Calculated properties

| Compound | Case | Functional | Remark | Result |
|---|---|---|---|---|
| Bi diffusion along the Σ11 (113)[1-10] symmetric tilt grain boundary in fcc Cu | - | r2SCAN | this method missed its lab check | segregation energy from its most stable site in bulk Cu (negative if bound) -0.59 eV |
| interstitial C near the interface of Al2O3 on 4H-SiC(0001) | 1.1 Å into the amorphous Al2O3 from interface 1, the Si face, (0001), of 4H-SiC against Al2O3, bonded to 1 Al + 2 O at charge +2, bonded to 3 Al + 1 O at charge -2 | TASK | one site in one model; includes a wider rearrangement of the stack; the same calculation in HSE06 missed its lab check | effective correlation energy U (charge +1) 1.44 eV |
| Si(001)-2×1 with all other surface sites capped by H | band of the symmetric Ge-H stretch of GeH2 bonded to Ge and Si (one mode per cell) at the reacting site after the step Ge2H6(g) → Ge2H5* + H* (at the two atoms of one dimer (bare Si and bare Si)), cell area 2.4 nm² | PBEsol | not checked against measurements; the product may have lower forms; rough, from few k-points | infrared intensity (per cell, summed over both in-plane directions) 130 km/mol |
| amorphous In-Zn mixed oxide with a molar In-to-Zn ratio of 5:1 | Zn atom (bonded to 4 O; 2.03 Å from the defect) at an O vacancy (charge +2; the missing O was bonded to 1 In and 2 Zn; nearest metals Zn at 2.0 Å, Zn at 2.1 Å, In at 2.3 Å, Zn at 3.2 Å and In at 3.6 Å) | r2SCAN | not checked against measurements; a learned potential made the glass; without the cell's charged background, about 0.2 eV higher per unit of positive charge; with the core hole its sign may differ | initial-state Zn 1s binding-energy shift (relative to its element's mean in the defect-free film) 0.30 eV; initial-state Zn 1s binding-energy shift (relative to the same atom without the defect) 0.41 eV |
| amorphous In-Ga-Zn oxide (In:Ga:Zn = 1:3:6) | Zn atom (neighbours O at 2.00, 2.01 and 2.04 Å; H at 1.69 Å; nearest metal Zn at 2.85 Å; 1.69 Å from the defect) at an O vacancy holding one H (charge 0; as H on metal; the missing O was bonded to 1 Ga and 3 Zn; nearest metals Zn at 1.6 Å, Ga at 1.8 Å, Zn at 2.2 Å, Zn at 2.7 Å and Zn at 3.5 Å) | r2SCAN | a learned potential made the glass; this form is never the stable one in HSE06 | net s spin on the atom (in its PAW sphere) 0.004 electrons; net p spin on the atom (in its PAW sphere) 0.005 electrons; net d spin on the atom (in its PAW sphere) 0.008 electrons |
| bixbyite In2O3 | C_O-H_i complex, μ_tot(q = +2) = 1 μB, μ_tot(q = +1) = 0 μB | HSE06 | it has rearranged away from the named sites; one charge is never the lowest (negative U); a lower electronic state was found; the host also self-traps holes; such values missed their lab check | emission width at 0 K (hole capture at charge +1) 0.45 eV |
| gaseous La(NCO)3 | name: tris(isocyanato)lanthanum | ωB97X-D3(BJ) | - | Hirshfeld charge on the La atom 1.27 e; Hirshfeld charge on each isocyanato ligand -0.42 e |
| reaction Rh(MeCp)(chd)* → Rh(MeCp)* + chd* on Rh(111) precovered with 1.3 (MeCp) per nm² | 1.57 nm² cell, chd: 1,3-cyclohexadiene | harmonic transition-state theory on rev-vdW-DF2 | this method missed its lab check on clean surfaces' barriers; the barrier may be too high, as the path starts above the reactants' lowest state; the saddle is mainly another motion than the bond's breaking; may be too fast, as any rise to the separated fragments isn't counted | log10 of the forward rate constant in s⁻¹ (200 °C) -1.3; log10 of the forward rate constant in s⁻¹ (300 °C) 1.0; log10 of the forward rate constant in s⁻¹ (400 °C) 2.6; log10 of the reaction probability per collision from the gas (300 °C, if the layer doesn't block it) -7.3 |